Computed values

* rearranged NH<sub>2</sub>/NH-functionalized a-Si<sub>3</sub>N<sub>4</sub> surface, recoil ejection of NH from the surface, NH recoiling as a unit along the outward normal, bound to the surface by 2 N–Si bonds, its N initially 2.12 Å below the uppermost atom, 1.16 nm² supercell at 0 K: r2SCAN molecular dynamics (remark: not checked against measurements; a learned potential made the glass) estimated residual outward kinetic energy of NH after escape, for a recoil energy of 10.53 eV 0.67 eV